DFT results

GaAlInN3 (space group Cc) | GW (G₀W₀@HSE06) | absorption edge at α = 10 μm⁻¹: 3.939 eV | reflectivity at 589 nm: 15.26 % | 589 nm refractive index: 2.282 | imaginary refractive index (589 nm): 0.000 | 193 nm refractive index: 2.726 | imaginary refractive index (193 nm): 0.642
(100)-oriented Nb8Au surface (space group I4/mmm), 19.3 Å thick film | r2SCAN+SOC | density of states within about 0.2 eV of the Fermi energy: 1.013 states/eV per atom